r2SCAN+rVV10 run on Ti_3 on fully CH3-terminated Si(111) (one CH3 on each top Si atom) (remark: this method missed its lab check; reactions weren't searched for, so a lower one may exist) finished: ΔE (surface-bond-breaking vs lowest-energy intact configuration) = -3.91 eV
r2SCAN+rVV10 run on Ni_3 on the (101) face of α-cristobalite SiO2, single silanol number 4.9 OH/nm² (remark: this method missed its lab check; reactions weren't searched for, so a lower one may exist) finished: ΔE (surface-bond-breaking vs lowest-energy intact configuration) = -1.74 eV